First-principles data

Ca3Mg4Si4 (100) surface [Immm] by RPBE (remark: on the Ca side of (100), nearest to Ca and Si) -> activation barrier E_a for dissociating gaseous H2 on the surface, calculated with the RPBE functional 0.34 eV, RPBE energy of the H2 dissociation transition state relative to the gas-phase molecule and clean surface 0.34 eV
SnO, doped with 10^18.75 cm⁻³ K, grown at 300 °C with anion share 1 by VASP (PBEsol) -> log₁₀(p/cm⁻³) 19.37, dopant supersaturation 0.260 eV
SmNi4Sb (010) surface [Cmmm] by RPBE -> ΔE_C (RPBE) 1.45 eV, ΔE_O (RPBE) -0.41 eV, carbon adsorption energy minus oxygen adsorption energy calculated with the RPBE functional 1.86 eV
GeH(NMe2)3, 120 °C by our DFT code (PBE-D3) -> reaction energy ΔE on oxide -0.43 eV, log₁₀ of the saturation dose for coating the hole, in Pa·s 1.67, common logarithm of the covered fraction of the less reactive surface -7.90
LiTh4Sb2Te3 [P63/mmc] by r2SCAN+rVV10 -> mass density 8.31 g/cm3, energy relative to competing phases 30 meV/atom, atomisation energy per atom 5.20 eV/atom, N(E_F) 0.62 per eV per atom
Cs3Rh4Zn2As6 [I4/mmm] by r2SCAN+rVV10 -> magnetic moment 0.00 Bohr magnetons per atom
YScPd2 [Fm-3m] by r2SCAN+rVV10 -> mass density 7.40 g/cm3, atomisation energy per atom 5.22 eV/atom, N(E_F) 0.586 per eV per atom
Cd4Te3Se [Pmm2] by HSE06 -> calculated min. direct gap 1.39 eV